Calculated properties

We ran PBEsol on Co1 Pt2 [P-62m, hexagonal] (remark: doubtful: the average over energy may be far from the value at the Fermi level itself, and can even change the other way) and found that its spin polarisation of the electronic states near the Fermi level is -50.36 %.
When Ge1 Te3 Ti1 [R-3, rhombohedral] is calculated with rVV10 (remark: doubtful), the spin polarisation of the electronic states near the Fermi level is 38.47 %.